1. dolomite-type SrSn(BO3)2 (R-3): r2SCAN calculated Eg 4.61 eV
2. intermetallic BaMgZn4 (No. 191), spin-orbit: if heavy: r²SCAN with the coupling to phonons r2SCAN electronic specific heat coefficient γ, including any spin-orbit correction 8.73 mJ/(mol K²)